Calculated properties

Crystal; Space group; System; Method; Remark; Result
cubic iridium; Fm-3m; unsupported (100) film with a thickness of 0.96 nm, made, 5-atomic-layer-thick film; PBEsol on rescaled r²SCAN geometries; not checked against measurements; "energy per atom relative to the bulk crystal at 0 K 0.604 eV atom⁻¹; excess energy normalized by the nominal surface area at 0 K 3.29 J m⁻²"
gaseous Mo(NtBu)Me; -; name: (tert-butylimido)(methyl)molybdenum; ωB97M-V without VV10//ωB97X-D3(BJ); -; dipole moment 0.38 D